Simulation summary

Task: estimate the HSE06 result for GaMo4S8 (space group R3m).
Answer: computed minimum direct band gap 1.10 eV

Task: estimate the HSE06 result for RbCmSe₄ (space group P4/nbm).
Answer: computed minimum direct band gap 2.28 eV and computed SOC-corrected band gap 1.33 eV

Task: estimate the HSE06 result for Ca₂In₂O₅ (space group Pnma).
Answer: computed minimum direct band gap 2.68 eV and computed SOC-corrected band gap 2.68 eV

Task: estimate the HSE06 result for C10H9BrO2 (space group P-1).
Answer: computed minimum direct band gap 2.89 eV and computed SOC-corrected band gap 2.81 eV